Formula; Space group; Functional; Heat of formation [eV/atom]
ScCo5; P6/mmm; DFT (PBEsol); -0.10